Calculated properties

compound & case & method & remark & transition level above valence band of amorphous InGaZnO4 (+6/+4) [eV] \\
\hline
near-interface C_O in an a-SiO$_{2}$/a-InGaZnO$_{4}$ stack & 6.4 Å from interface 2 on the amorphous InGaZnO$_{4}$ side & r²SCAN & one site in one model; one charge is only metastable; the glass itself may hold the carrier; includes a wider rearrangement of the stack; an unsure charge correction; its depth differs with its charge; the same calculation in HSE06 missed its lab check & 1.52 \\